Crystal  Symmetry  System  Method  Result
tetragonal Fe4Co3(100) slab  I4/mmm  d_slab = 4.2 Å  PBEsol  work function Φ 4.03 eV
ZrInSeS  R3m  (11-20) surface, 7.2 Å film  optB86b-vdW  electronic density of states near the Fermi level (within about 0.2 eV) 0.419 states/eV per atom